Simulation summary

HSE06 on r2SCAN geometries predicts that an In atom (bonded to 5 O; 3.19 Å from the defect) at interstitial H (charge -1; as H on metal; nearest metals Zn at 1.7 Å, In at 1.8 Å, Ga at 2.9 Å, Zn at 3.0 Å and In at 3.2 Å) in InGaZnO4 in the amorphous phase (remark: such values missed their lab check, which had only other elements; a learned potential made the glass; usually not the lowest form at this charge; includes a lasting rearrangement of the glass) has a C_Q (e²qQ/h) of ¹¹⁵In of -241 MHz.